Formula	Case	Theory	Remark	Result
unsupported (-111) nanosheet comprising 5 cationic layers of m-HfO2 (P21/c)	with 1 HF taken up on each face per 44 Å² cell	r²SCAN+rVV10	not checked against measurements	surface stress along the cell's 6.69 Å edge (positive if tensile) 2.29 N/m; surface stress perpendicular to the cell's 6.69 Å edge (positive if tensile) 3.09 N/m; magnitude of the shear surface stress along the cell's 6.69 Å edge 0.77 N/m
gaseous AsMe2(SMe)	name: (methanethiolato)dimethylarsine	ωB97M-V//ωB97X-D3(BJ)	the ion is at best metastable	As 4p share of the extra electron's orbital in the relaxed anion 59 %; S 3p share of the extra electron's orbital in the relaxed anion 30 %; H 1s share of the extra electron's orbital in the relaxed anion 5 %; root-mean-square radius of the extra electron's orbital in the relaxed anion 2.4 Å
uncovered, distorted (100) face of TaN in its cubic phase	C atom (bonded to 3 H and Si; one of 3 alike) of intact adsorbed SiMe3Cl, coverage 0.65 per nm²	PBEsol ΔSCF on r²SCAN+rVV10 geometries	its lab check passed, but had no case like this; the thin slab distorts; the surface is metastable, as it has a lower form; the slab is probably too thin, so it may be 0.4 eV off; at best metastable, as a reacted form is lower; a charge-transfer final state, so the main line may lie higher	core-level C 1s binding energy (from the Fermi level, calibrated to one measured line) 286.11 eV
reaction Pt(MeCp)(CH3)3* + H* → Pt(CH3)3* + MeCpH* on Si-terminated PtSi(011) (axes b < a < c)	MeCpH: 1-methylcyclopentadiene	harmonic transition-state theory on rev-vdW-DF2	this method missed its lab check on barriers; the saddle is only one stage's, and another may be higher; a much lower path may exist; DFT didn't follow the whole path	log10 of the forward rate constant in s⁻¹ (200 °C, per site at unit coverages) -2.9; log10 of the forward rate constant in s⁻¹ (300 °C, per site at unit coverages) -0.4; log10 of the forward rate constant in s⁻¹ (400 °C, per site at unit coverages) 1.4; log10 of the backward rate constant in s⁻¹ (300 °C, per site at unit coverages) -17.3
non-crystalline In–Ga–Zn oxide with [In]:[Ga]:[Zn] = 1:3:2	O atom (of a hydroxyl; neighbours Ga at 1.84 Å (which has 4 O), Zn at 2.15 Å (4 O), In at 2.64 Å (5 O); H at 0.994 Å; 0.99 Å from the defect) at interstitial H (charge -1; as a hydroxyl; nearest metals Ga at 2.3 Å, Zn at 2.6 Å, Ga at 2.7 Å, Zn at 2.9 Å and Zn at 3.3 Å)	r²SCAN	not checked against measurements; a learned potential made the glass; metals trap two of the electrons, and in HSE06 such forms are almost never as stable as charge +1; without the cell's charged background, about 0.2 eV higher per unit of positive charge; with the core hole its sign may differ	initial-state O 1s binding-energy shift (relative to its element's mean in the defect-free film) -0.03 eV; initial-state O 1s binding-energy shift (relative to the same atom without the defect) 0.04 eV
bare W(110)	inhibitor layer of butylphosphonic acid (bound by BuPO3H2 → PC4H10O3* + ½ H2), 1.48 nm² cell	RPBE//r²SCAN+rVV10	r2SCAN+rVV10 missed its lab check on layers' densities and losses	reaction energy per added molecule (from 4 to 4.7 per nm²) -0.22 eV
AlH(CH3)I adspecies on the Al termination of Al3Ti(110)	-	rev-vdW-DF2	this method missed its lab check	adsorption energy (negative if bound) -1.93 eV; formation energy (against Al(s), CH4(g), HI(g) and H2(g)) -1.83 eV
gaseous Hmmp	name: 1-methoxy-2-methyl-2-propanol	ωB97X-D3(BJ)	-	O-H bond length 0.967 Å